crystal & space group & system & functional & remark & result \\
\hline
subsurface F_i beneath Al/Ru-terminated RuAl(110) & - & most favorable subsurface site in the 2.15–4.3 Å depth range for the most weakly adsorbed atom at a coverage of 10.5 F atoms per nm² (8 per supercell), the rest left on the surface & rev-vdW-DF2 & metastable, as a structure with a displaced host atom lies over 1 eV lower & h_F above the clean-surface top atomic plane -3.33 Å; distance from the fluorine atom to its nearest aluminum neighbor 1.93 Å; distance from the fluorine atom to its nearest ruthenium neighbor 2.12 Å; r(F···F) to the closest other F in the layer 5.31 Å; Bader net atomic charge Q(F) -0.94 e \\
HfF$_{4}$ + GeH$_{2}$ → Hf(GeH$_{2}$F)F$_{3}$ (insertion, gas phase) & - & - & r²SCAN-D4//ωB97X-D3(BJ) & the same calculation in ωB97M-V missed its lab check on transition metals' reaction enthalpies; the bond is only partly broken in the product & 298 K reaction enthalpy -72.4 kJ mol⁻¹ \\
solid Y(C9H15O2)3(bipy) (C9H15O2 has SMILES CC(C)C(=O)C=C([O-])C(C)C) & - & molecular crystal, space group P$\bar{1}$, Z = 4 in the primitive cell, hypothetical structure based on the Er analogue & r²SCAN+rVV10//rev-vdW-DF2 & the same calculation in rev-vdW-DF2 missed its lab check on differences between like compounds & vibrationless sublimation energy Δ$_{sub}$E at 0 K 200.6 kJ mol⁻¹; sublimation enthalpy at 298 K, estimated as the static lattice energy magnitude minus 2RT 195.6 kJ mol⁻¹ \\
a-InZnO (In:Zn = 1:3) & - & Zn atom (bonded to 3 O; to 4 O without the defect; 1.53 Å from the defect) at an O vacancy (charge 0; the missing O was bonded to 1 In and 3 Zn; nearest metals Zn at 1.5 Å, Zn at 1.5 Å, In at 2.1 Å, Zn at 2.5 Å and Zn at 3.0 Å) & LAK on r²SCAN geometries & such values missed their lab check; a learned potential made the glass; it may ionize in a larger cell; the sign means little, as η is near 1 & C_Q(⁶⁷Zn) 13.3 MHz \\
rutile GeO$_{2}$ & - & phosphorus substituting for oxygen (PO) & r²SCAN with HSE06 band edges & a further charge may be stable; this method missed its lab check & most positive thermodynamically stable charge state 7 e \\
gaseous Ga(allyl) & - & name: (allyl)gallium & binary-encounter-Bethe (BEB) theory on Hartree-Fock orbitals with an ωB97M-V threshold & this method missed its lab check & maximum of the total ionization cross section σ$_{ion}$(E) for electron collisions 11.1 Å² \\
bare monoclinic ZrO2(-111) & - & reaction Zr(dmae)2* + Hdmae(g) → Zr(dmae)3* + H* (on O) (dmae = 2-dimethylaminoethoxide) at a top Zr atom (originally bonded to 6 O), 1.33 nm² cell & r²SCAN+rVV10 & not checked against measurements; a state may be metastable; crowded by its periodic images & energy change on ligand uptake -1.29 eV \\
dissociation of Si$_{3}$H$_{8}$* into SiH$_{3}$SiH$_{2}$* and SiH$_{3}$* on the Si-terminated CoSi$_{2}$(111) slab precovered by CO at 3.6 per nm² & - & 1.12 nm² of surface per periodic cell & harmonic transition-state theory on RPBE//rev-vdW-DF2 & the reactant is unbound in this method, so this means little & base-10 logarithm of the forward reaction rate constant in s⁻¹ at 200 °C -1.9; base-10 logarithm of the forward reaction rate constant in s⁻¹ at 300 °C 0.4; base-10 logarithm of the forward reaction rate constant in s⁻¹ at 400 °C 2.1 \\
Fe6 cluster on freestanding monolayer MoS$_{2}$ with one in 16 top S atoms missing & - & lowest-energy isomer identified, without surface reaction & DFT (PBEsol) & the same calculation in r2SCAN+rVV10 missed its lab check & formation energy per atom with respect to bulk metal 1.46 eV; binding energy per atom relative to free atoms (positive = bound) 4.19 eV \\
bare GaAs(110) slab & - & etch step (*As)2(*AsH)GaBr → the surface without it + GaBr(g) (GaBr leaving; once the site has reacted with 1 HBr), computational cell spanning 1.35 nm² in the surface plane & HSE06-D3(BJ)//r²SCAN+rVV10 & a structure isn't fully relaxed; it's only for a move to another site; its electronic state is in doubt; its k-points omit Γ, so the gap may be too wide; the saddle may be that of another motion & computed electronic gap of the thin slab model at the TS geometry, counting surface states 0.40 eV \\
Ni$_{2}$Si & Pnma & diffusion of interstitial bromine, Br on the Si site with that atom kicked out in the ground state, along the fastest diffusion direction, [001] & r²SCAN+rVV10 + harmonic transition-state theory on rescaled r²SCAN geometries and vibrations & not checked against measurements; the whole cell distorts with the interstitial, so it may depend much on the cell's size; the small cell strains the interstitial, raising its energy; the small cell strains the saddle, raising its energy; the whole cell distorts at a saddle, so it may depend much on the cell's size; one saddle of the network is mostly a move of host atoms, with an assumed prefactor; an unconverged hop may be higher; a lower path may have been missed; most of the impurity would be trapped at vacancies, so a measured diffusivity would be lower & log10 of the diffusion coefficient in m²/s at 100 °C -19.4; log10 of the diffusion coefficient in m²/s at 400 °C -13.9; log10 of the diffusion coefficient in m²/s at 800 °C -11.4; diffusion E$_{a}$ (local Arrhenius slope, 400 °C) 0.91 eV; common logarithm of the diffusion frequency factor D₀ in m²/s at 400 °C -7.1 \\
InP(110) + 5.4 Br/nm² (adsorbed on the bare surface) & - & reaction HBr(g) → Br(surface) + 1/2 H2(g), simulation cell with a 1.47 nm² cross-section parallel to the surface & RPBE//r²SCAN+rVV10 & r2SCAN+rVV10 missed its lab check on metals; a rebuilt layer, which a real surface needn't reach & cumulative average reaction energy up to this coverage, starting from zero -0.76 eV \\
NbAl$_{3}$ & I4/mmm & hafnium substituting for aluminum (HfAl), lowest-energy inequivalent site, rich limits bounded by the elemental phases or spontaneous vacancy formation, competing compounds not considered & r2SCAN meta-GGA & not checked against measurements & dissolution energy of Hf from bulk Hf (Nb-rich) 0.27 eV; dissolution energy of Hf from bulk Hf (Al-rich) 0.91 eV \\
solid SeOF2 & - & molecular crystal, space group Pca21, 4 formula units per primitive cell & rev-vdW-DF2 & this method missed its lab check on differences between like compounds; melting and decomposition are ignored; the crystal's bond lengths may be wrong, to judge by measurements; this functional's sublimation energies depend on the pseudopotentials & log10 of the -50 °C saturation vapor pressure in Pa -0.1; log10 of the 0 °C saturation vapor pressure in Pa 2.5; log10 of the 25 °C saturation vapor pressure in Pa 3.5; log10 of the 50 °C saturation vapor pressure in Pa 4.4; temperature giving 1 Torr saturation vapor pressure over the solid 264 K \\
2H-CdS (P6₃mc) with Br substituting for 1.39% of the S, 2.8×10²⁰ cm⁻³ & - & ordered neutral dopants, r2SCAN+rVV10 lattice parameters of the pristine host, spin-orbit coupling neglected & LAK on r²SCAN geometries & not checked against measurements & rms electron–impurity matrix element times supercell volume at momentum transfer 0.31 Å⁻¹, 0.46 eV from the band edge 150 eV Å³ \\
(2×2)-O/Ir(111), 0.25 ML in fcc hollow sites & - & band of the symmetric C-H stretch of CH3 bonded to C (one mode per cell) at the reacting site after the step Ru(EtCp)2 → C14H17Ru* + H* (Ru(EtCp)2 dissociates at a C-H bond of an ethyl's CH3), cell covering 1.0 square nanometres & rev-vdW-DF2 & not checked against measurements; the product may have lower forms & I$_{IR}$ per cell (E ⊥ surface) 1.7 km/mol \\
amorphous mixed oxide of indium, gallium and zinc in the atomic proportions 1:3:2 & - & metal with the most spin at an O vacancy (charge +1) & HSE06 on r²SCAN geometries & not checked against measurements; a learned potential made the glass; this method's Ga and In couplings were 30 to 70% too small in two measured radicals; the isotropic part lacks core polarization; such forms are almost never the stable ones; some sites may ionize in a larger cell & average isotropic hyperfine coupling of gallium-69 over 26 sites where that is Ga 1685 MHz; isotropic ⁶⁹Ga hyperfine coupling, lowest of 26 sites where that is Ga 679 MHz; isotropic ⁶⁹Ga hyperfine coupling, highest of 26 sites where that is Ga 3077 MHz; 1σ of the ⁶⁹Ga Fermi-contact hyperfine coupling across 26 sites where that is Ga 729 MHz \\
4H-SiC & P63mc & N on C's site next to Ti on Si's site, 4H polytype, charge 0, spin 1/2, on the hexagonal site of C and the quasi-cubic site of Si, about Cs symmetry, nucleus: Si with 1 N at 1.83 Å and 3 C at 1.86 to 1.89 Å, 3.0 Å from the atom with the most spin & PBEsol on HSE06 geometries & - & site spin magnetisation (Voronoi-cell integration) 0.017 electrons \\
TiN(111), with a full layer of NH in the places of the next N & - & reaction N-H* + Si2Cl6 → N-Si(SiCl3)Cl2* + HCl (first ligand exchange; SiCl3 = trichlorosilyl), 0.93 nm² cell & r²SCAN+rVV10 & - & Si-N bond length of the newly formed bond in the product 1.71 Å \\
Janus WSSe homobilayer with atomic sequence S-W-Se-Se-W-S and stacking sequence AbA BcB from bottom to top & - & under a normal load of 8 GPa, stacking sequence read from the bottom, uppercase = anion & rev-vdW-DF2 with spin-orbit coupling & not checked against measurements & VBM at Γ relative to the vacuum level above -5.588 eV; contribution of layer 1 from the bottom to the valence band maximum 43 %; contribution of layer 2 from the bottom to the valence band maximum 57 %; E$_{CBM}$(0.55 Γ→K) − E$_{vac}$ (top side) -4.589 eV; CBM weight on layer 1 from the bottom 68 %; CBM weight on layer 2 from the bottom 32 % \\
clean (111) surface of rhodium & - & band of the in-plane vibration of H bonded to three Rh (the higher in wavenumber of 2 such; one mode per cell) at the reacting site before the step Et* + H* → C2H6 (earlier: C2H6 dissociates at a bond to H), cell covering 1.0 square nanometres & r²SCAN+rVV10 & such values missed their lab check in r2SCAN+rVV10 & harmonic vibrational wavenumber ν̃ 856 1/cm; ω$_{harm}$ (D in place of H) 606 1/cm \\
gas-phase dissociative electron attachment e⁻ + W(CO)5(NMe3) → W(CO)5⁻ + NMe3 & - & - & r²SCAN-D4//ωB97X-D3(BJ) & not checked against measurements & E$_{th}$ (thermochemical, 0 K) -0.83 eV \\
a-GaZnO (Ga:Zn = 1:1) & - & Zn atom (bonded to 4 O; 3.91 Å from the defect) at an O vacancy holding one H (charge +1; as H on metal; the missing O was bonded to 2 Ga and 1 Zn; nearest metals Ga at 1.8 Å, Zn at 2.0 Å, Ga at 2.8 Å, Ga at 3.5 Å and Ga at 3.6 Å) & r2SCAN meta-GGA & such values missed their lab check; a learned potential made the glass; the sign means little, as η is near 1 & C_Q(⁶⁷Zn) -16.1 MHz; asymmetry η$_{Q}$ of the quadrupole coupling tensor 0.99 \\
a-InZnO (In:Zn = 5:1) & - & In atom (neighbours O at 2.08, 2.13, 2.17 and 2.20 Å; H at 1.86 Å; nearest metal In at 3.15 Å; 1.86 Å from the defect) at an O vacancy holding one H (charge +1; as H on metal; the missing O was bonded to 3 In; nearest metals In at 2.0 Å, In at 2.0 Å, In at 2.2 Å, Zn at 3.3 Å and In at 3.6 Å) & r²SCAN ΔSCF & not checked against measurements; a learned potential made the glass; without the cell's charged background, about 0.2 eV higher per unit of positive charge & In 3d binding energy relative to the average for indium in the defect-free film 0.43 eV \\